* gaseous WCl2Br, name: bromodichlorotungsten: G0W0@ωB97X-D3(BJ)//ωB97X-D3(BJ) (remark: not checked against measurements) ionization energy of occupied level 7, counted from the highest, degenerate levels grouped 13.2 eV, ionization energy of occupied level 8, counted from the highest, degenerate levels grouped 13.2 eV, ionization energy of occupied level 9, counted from the highest, degenerate levels grouped 13.5 eV, ionization energy of occupied level 10, counted from the highest, degenerate levels grouped 13.8 eV, ionization energy of occupied level 11, counted from the highest, degenerate levels grouped 14.3 eV, ionization energy of occupied level 12, counted from the highest, degenerate levels grouped 24.2 eV
* gaseous SiOCl2, name: dichlorooxosilicon: G0W0@ωB97X-D3(BJ)//ωB97X-D3(BJ) ionization energy of occupied level 7, counted from the highest, degenerate levels grouped 14.4 eV, ionization energy of occupied level 8, counted from the highest, degenerate levels grouped 15.6 eV, ionization energy of occupied level 9, counted from the highest, degenerate levels grouped 17.9 eV
* gaseous CoOI, name: iodooxocobalt: G0W0@ωB97X-D3(BJ)//ωB97X-D3(BJ) (remark: not checked against measurements) ionization energy of occupied level 7, counted from the highest, degenerate levels grouped 12.3 eV, ionization energy of occupied level 8, counted from the highest, degenerate levels grouped 12.5 eV, ionization energy of occupied level 9, counted from the highest, degenerate levels grouped 13.6 eV, ionization energy of occupied level 10, counted from the highest, degenerate levels grouped 14.2 eV, ionization energy of occupied level 11, counted from the highest, degenerate levels grouped 15.2 eV, ionization energy of occupied level 12, counted from the highest, degenerate levels grouped 15.7 eV
* gaseous MoF(OH), name: fluoro(hydroxo)molybdenum: G0W0@ωB97X-D3(BJ)//ωB97X-D3(BJ) (remark: not checked against measurements) ionization energy of occupied level 7, counted from the highest, degenerate levels grouped 13.9 eV, ionization energy of occupied level 8, counted from the highest, degenerate levels grouped 14.4 eV, ionization energy of occupied level 9, counted from the highest, degenerate levels grouped 14.8 eV, ionization energy of occupied level 10, counted from the highest, degenerate levels grouped 16.9 eV, ionization energy of occupied level 11, counted from the highest, degenerate levels grouped 30.4 eV, ionization energy of occupied level 12, counted from the highest, degenerate levels grouped 34.7 eV
* gaseous RhOI2, name: diiodooxorhodium: G0W0@ωB97X-D3(BJ)//ωB97X-D3(BJ) (remark: not checked against measurements) ionization energy of occupied level 7, counted from the highest, degenerate levels grouped 11.0 eV, ionization energy of occupied level 8, counted from the highest, degenerate levels grouped 11.3 eV, ionization energy of occupied level 9, counted from the highest, degenerate levels grouped 11.4 eV, ionization energy of occupied level 10, counted from the highest, degenerate levels grouped 11.6 eV, ionization energy of occupied level 11, counted from the highest, degenerate levels grouped 11.9 eV, ionization energy of occupied level 12, counted from the highest, degenerate levels grouped 12.2 eV
* gaseous GaH(NEtMe), name: (ethylmethylamido)hydridogallium: G0W0@ωB97X-D3(BJ)//ωB97X-D3(BJ) (remark: not checked against measurements) ionization energy of occupied level 7, counted from the highest, degenerate levels grouped 13.2 eV, ionization energy of occupied level 8, counted from the highest, degenerate levels grouped 13.5 eV, ionization energy of occupied level 9, counted from the highest, degenerate levels grouped 13.7 eV, ionization energy of occupied level 10, counted from the highest, degenerate levels grouped 14.5 eV, ionization energy of occupied level 11, counted from the highest, degenerate levels grouped 15.6 eV, ionization energy of occupied level 12, counted from the highest, degenerate levels grouped 15.9 eV
* gaseous La(iPrCp), name: (isopropylcyclopentadienyl)lanthanum: G0W0@ωB97X-D3(BJ)//ωB97X-D3(BJ) (remark: not checked against measurements; a ground state's spin is unsure; spin-contaminated) ionization energy of occupied level 7, counted from the highest, degenerate levels grouped 12.9 eV, ionization energy of occupied level 8, counted from the highest, degenerate levels grouped 13.5 eV, ionization energy of occupied level 9, counted from the highest, degenerate levels grouped 14.2 eV, ionization energy of occupied level 10, counted from the highest, degenerate levels grouped 14.6 eV, ionization energy of occupied level 11, counted from the highest, degenerate levels grouped 15.4 eV, ionization energy of occupied level 12, counted from the highest, degenerate levels grouped 16.6 eV
* gaseous Fe(PF3), name: (trifluorophosphine)iron: G0W0@ωB97X-D3(BJ)//ωB97X-D3(BJ) (remark: not checked against measurements; a ground state's spin is unsure) ionization energy of occupied level 7, counted from the highest, degenerate levels grouped 13.7 eV, ionization energy of occupied level 8, counted from the highest, degenerate levels grouped 16.0 eV, ionization energy of occupied level 9, counted from the highest, degenerate levels grouped 16.4 eV, ionization energy of occupied level 10, counted from the highest, degenerate levels grouped 17.5 eV, ionization energy of occupied level 11, counted from the highest, degenerate levels grouped 18.8 eV, ionization energy of occupied level 12, counted from the highest, degenerate levels grouped 19.5 eV
* gaseous AsH(NMe2), name: (dimethylamido)hydridoarsenic: G0W0@ωB97X-D3(BJ)//ωB97X-D3(BJ) (remark: not checked against measurements) ionization energy of occupied level 7, counted from the highest, degenerate levels grouped 13.6 eV, ionization energy of occupied level 8, counted from the highest, degenerate levels grouped 14.2 eV, ionization energy of occupied level 9, counted from the highest, degenerate levels grouped 15.5 eV, ionization energy of occupied level 10, counted from the highest, degenerate levels grouped 15.8 eV, ionization energy of occupied level 11, counted from the highest, degenerate levels grouped 15.8 eV, ionization energy of occupied level 12, counted from the highest, degenerate levels grouped 18.4 eV
* gaseous Si(SH)4, name: tetrakis(sulfanyl)silane: G0W0@ωB97X-D3(BJ)//ωB97X-D3(BJ) ionization energy of occupied level 7, counted from the highest, degenerate levels grouped 15.0 eV, ionization energy of occupied level 8, counted from the highest, degenerate levels grouped 16.9 eV
* gaseous Se(OMe)2, name: dimethoxoselenium: G0W0@ωB97X-D3(BJ)//ωB97X-D3(BJ) ionization energy of occupied level 7, counted from the highest, degenerate levels grouped 16.2 eV, ionization energy of occupied level 8, counted from the highest, degenerate levels grouped 16.7 eV
* gaseous CoI2, name: cobalt diiodide: G0W0@ωB97X-D3(BJ)//ωB97X-D3(BJ) (remark: not checked against measurements) ionization energy of occupied level 7, counted from the highest, degenerate levels grouped 11.6 eV, ionization energy of occupied level 8, counted from the highest, degenerate levels grouped 12.2 eV, ionization energy of occupied level 9, counted from the highest, degenerate levels grouped 13.0 eV, ionization energy of occupied level 10, counted from the highest, degenerate levels grouped 14.3 eV, ionization energy of occupied level 11, counted from the highest, degenerate levels grouped 14.5 eV, ionization energy of occupied level 12, counted from the highest, degenerate levels grouped 15.1 eV
* gaseous Se2, name: diselenium: G0W0@ωB97X-D3(BJ)//ωB97X-D3(BJ) (remark: not checked against measurements) ionization energy of occupied level 7, counted from the highest, degenerate levels grouped 20.0 eV, ionization energy of occupied level 8, counted from the highest, degenerate levels grouped 23.4 eV, ionization energy of occupied level 9, counted from the highest, degenerate levels grouped 24.2 eV
* gaseous Nb(NH2)5, name: pentaamidoniobium: G0W0@ωB97X-D3(BJ)//ωB97X-D3(BJ) (remark: not checked against measurements) ionization energy of occupied level 7, counted from the highest, degenerate levels grouped 13.4 eV, ionization energy of occupied level 8, counted from the highest, degenerate levels grouped 15.3 eV, ionization energy of occupied level 9, counted from the highest, degenerate levels grouped 16.0 eV, ionization energy of occupied level 10, counted from the highest, degenerate levels grouped 16.2 eV, ionization energy of occupied level 11, counted from the highest, degenerate levels grouped 25.1 eV, ionization energy of occupied level 12, counted from the highest, degenerate levels grouped 25.8 eV
* gaseous RhMeF, name: fluoro(methyl)rhodium: G0W0@ωB97X-D3(BJ)//ωB97X-D3(BJ) (remark: not checked against measurements) ionization energy of occupied level 7, counted from the highest, degenerate levels grouped 11.9 eV, ionization energy of occupied level 8, counted from the highest, degenerate levels grouped 13.0 eV, ionization energy of occupied level 9, counted from the highest, degenerate levels grouped 13.2 eV, ionization energy of occupied level 10, counted from the highest, degenerate levels grouped 13.5 eV, ionization energy of occupied level 11, counted from the highest, degenerate levels grouped 13.8 eV, ionization energy of occupied level 12, counted from the highest, degenerate levels grouped 14.7 eV
* gaseous Mo(NMe2)2, name: bis(dimethylamido)molybdenum: G0W0@ωB97X-D3(BJ)//ωB97X-D3(BJ) (remark: not checked against measurements) ionization energy of occupied level 7, counted from the highest, degenerate levels grouped 8.7 eV, ionization energy of occupied level 8, counted from the highest, degenerate levels grouped 8.8 eV, ionization energy of occupied level 9, counted from the highest, degenerate levels grouped 10.6 eV, ionization energy of occupied level 10, counted from the highest, degenerate levels grouped 10.9 eV, ionization energy of occupied level 11, counted from the highest, degenerate levels grouped 11.8 eV, ionization energy of occupied level 12, counted from the highest, degenerate levels grouped 12.1 eV
* gaseous RuMe(CO), name: carbonyl(methyl)ruthenium: G0W0@ωB97X-D3(BJ)//ωB97X-D3(BJ) (remark: not checked against measurements) ionization energy of occupied level 7, counted from the highest, degenerate levels grouped 10.3 eV, ionization energy of occupied level 8, counted from the highest, degenerate levels grouped 13.6 eV, ionization energy of occupied level 9, counted from the highest, degenerate levels grouped 13.7 eV, ionization energy of occupied level 10, counted from the highest, degenerate levels grouped 14.8 eV, ionization energy of occupied level 11, counted from the highest, degenerate levels grouped 14.8 eV, ionization energy of occupied level 12, counted from the highest, degenerate levels grouped 18.0 eV
* gaseous SiMeCl3, name: trichloro(methyl)silane: G0W0@ωB97X-D3(BJ)//ωB97X-D3(BJ) ionization energy of occupied level 7, counted from the highest, degenerate levels grouped 17.6 eV
* gaseous ZrCl(OH)3, name: chlorotrihydroxozirconium: G0W0@ωB97X-D3(BJ)//ωB97X-D3(BJ) (remark: not checked against measurements) ionization energy of occupied level 7, counted from the highest, degenerate levels grouped 17.1 eV, ionization energy of occupied level 8, counted from the highest, degenerate levels grouped 23.6 eV, ionization energy of occupied level 9, counted from the highest, degenerate levels grouped 30.3 eV, ionization energy of occupied level 10, counted from the highest, degenerate levels grouped 38.2 eV
* gaseous MoF3Cl3, name: trichlorotrifluoromolybdenum: G0W0@ωB97X-D3(BJ)//ωB97X-D3(BJ) (remark: not checked against measurements) ionization energy of occupied level 7, counted from the highest, degenerate levels grouped 15.0 eV, ionization energy of occupied level 8, counted from the highest, degenerate levels grouped 15.5 eV, ionization energy of occupied level 9, counted from the highest, degenerate levels grouped 15.8 eV, ionization energy of occupied level 10, counted from the highest, degenerate levels grouped 15.8 eV, ionization energy of occupied level 11, counted from the highest, degenerate levels grouped 16.4 eV, ionization energy of occupied level 12, counted from the highest, degenerate levels grouped 17.2 eV
* gaseous YCl3(NH3), name: amminetrichloroyttrium: G0W0@ωB97X-D3(BJ)//ωB97X-D3(BJ) (remark: not checked against measurements) ionization energy of occupied level 7, counted from the highest, degenerate levels grouped 23.5 eV, ionization energy of occupied level 8, counted from the highest, degenerate levels grouped 23.8 eV, ionization energy of occupied level 9, counted from the highest, degenerate levels grouped 30.1 eV, ionization energy of occupied level 10, counted from the highest, degenerate levels grouped 33.3 eV
* gaseous TiCl4(NCMe), name: (acetonitrile)tetrachlorotitanium: G0W0@ωB97X-D3(BJ)//ωB97X-D3(BJ) (remark: not checked against measurements) ionization energy of occupied level 7, counted from the highest, degenerate levels grouped 13.1 eV, ionization energy of occupied level 8, counted from the highest, degenerate levels grouped 14.1 eV, ionization energy of occupied level 9, counted from the highest, degenerate levels grouped 16.2 eV, ionization energy of occupied level 10, counted from the highest, degenerate levels grouped 17.2 eV, ionization energy of occupied level 11, counted from the highest, degenerate levels grouped 18.6 eV, ionization energy of occupied level 12, counted from the highest, degenerate levels grouped 24.3 eV
* gaseous AsH2(vinyl), name: vinylarsine: G0W0@ωB97X-D3(BJ)//ωB97X-D3(BJ) ionization energy of occupied level 7, counted from the highest, degenerate levels grouped 18.5 eV
* gaseous SF2, name: sulfur difluoride: G0W0@ωB97X-D3(BJ)//ωB97X-D3(BJ) ionization energy of occupied level 7, counted from the highest, degenerate levels grouped 19.4 eV
* gaseous ReI2, name: rhenium diiodide: G0W0@ωB97X-D3(BJ)//ωB97X-D3(BJ) (remark: not checked against measurements) ionization energy of occupied level 7, counted from the highest, degenerate levels grouped 11.2 eV, ionization energy of occupied level 8, counted from the highest, degenerate levels grouped 12.0 eV, ionization energy of occupied level 9, counted from the highest, degenerate levels grouped 12.2 eV, ionization energy of occupied level 10, counted from the highest, degenerate levels grouped 13.0 eV, ionization energy of occupied level 11, counted from the highest, degenerate levels grouped 20.7 eV, ionization energy of occupied level 12, counted from the highest, degenerate levels grouped 21.2 eV